Calculated properties

PET-OMAD-S (machine-learned potential) predicts that Sn3GaSr (space group I4mm) (remark: doubtful: this method may have relaxed the cell to another structure than the given one) has a Hill shear modulus of 10.46 GPa and a modulus of elasticity (Hill average) of 29.06 GPa. optB88-vdW predicts that HfSeH2 (space group R-3m) has a lowest q = 0 optical phonon frequency ν_opt (minus sign if imaginary) of 36.05 cm^-1. LDA gives InGa3AsBi3 (space group Amm2) ((001) biaxial strain, ε∥ = +1%, ε⊥ = 0) a theoretical band gap of 0.00 eV. HSE06 predicts that Ag4Au (space group I4/m) (at a pressure of 2.5 GPa) has an electronic DOS in a window of about ±0.2 eV centered on the Fermi energy of 0.210 states/eV per atom. mBEEF gives NbYN2 (space group P63/mmc) (+3% (0001) biaxial strain) a volume of 12.6 Å^3/atom. PET-OMat-S (machine-learned potential) gives Co4AlNb (space group F-43m) an E_f of -0.24 eV/atom. PET-OMAD-S (machine-learned potential) gives BiInNa2I6 (space group R3) (remark: without LO-TO splitting) an ω_max(Γ) of 133 cm^-1. GGA-PBEsol predicts that Zn3AuCu2 (space group P4/mmm) (constrained to the Pt2AuZn3 lattice) has a bulk resistivity × MFP, c direction of 10.06 10⁻¹⁶ Ω m². LDA gives InGaAlP3 (space group P3m1) (+1.5% biaxial strain in the (0001) plane) a theoretical minimum vertical band gap of 0.870 eV. r2SCAN+D3(BJ)+SOC predicts that Sn3NbS2Se6 (space group P3m1) has an E_f of -0.37 eV/atom. GGA-PBEsol gives InAuPdTi (space group F-43m) (constrained to the TiPdCuIn lattice) an electronic DOS in a window of about ±0.2 eV centered on the Fermi energy of 0.541 states/eV per atom, an average Fermi velocity of 4.322 10⁵ m/s, a polarization-averaged intraband plasma energy of 4.377 eV and a direction-averaged ρλ of 12.34 10⁻¹⁶ Ω m². B3PW91 gives PbBaTe2 (space group R-3m) (constrained to the BaCaTe2 lattice) a theoretical minimum vertical band gap of 2.634 eV. PET-OMat-S (machine-learned potential) predicts that Hg2SnGeAs4 (space group I-4) has a Hill shear modulus of 21.86 GPa, a modulus of elasticity (Hill average) of 57.48 GPa, an elastic stiffness coefficient c11 of 70.94 GPa, an elastic stiffness coefficient c12 of 42.12 GPa, an elastic stiffness coefficient c13 of 42.61 GPa and an elastic stiffness coefficient c33 of 69.36 GPa. LDA gives Pb2MgS3 (space group Immm) (remark: doubtful: it includes the strain energy of another functional's geometry) an E_f of -0.87 eV/atom. PET-OMAD-S (machine-learned potential) gives HgCs2GeSe4 (space group I-4) a lowest q = 0 optical phonon frequency ν_opt (minus sign if imaginary) of 22.31 cm^-1. PET-OMat-S (machine-learned potential) gives cubic Th3P4-type titanium(IV) nitride a speed of sound (longitudinal, polycrystalline) of 7.052 km s⁻¹, a speed of sound (shear waves, polycrystal) of 4.004 km s⁻¹ and a θD from the mean sound velocity of 633.9 K.